First-principles data

Within r2SCAN+rVV10, the etch step *OH + *OH → *O + H2O(g) (H2O forming from OH and a neighbouring OH; once the site has reacted with 2 HCl) on clean TiO$_2$-terminated (001) surface of tetragonal SrTiO$_3$ (1.21 nm² surface cell) is found to have a O-H distance at the transition state (a bond that the reaction forms) of 1.10 Å, a O-H distance at the transition state (a bond that the reaction breaks) of 1.39 Å, a O-Sr distance at the transition state (a bond that the reaction breaks, shorter of two) of 2.89 Å, a O-Sr distance at the transition state (a bond that the reaction breaks, longer of two) of 3.24 Å, a O-Ti distance at the transition state (a bond that the reaction breaks, shorter of two) of 2.23 Å and a O-Ti distance at the transition state (a bond that the reaction breaks, longer of two) of 2.37 Å.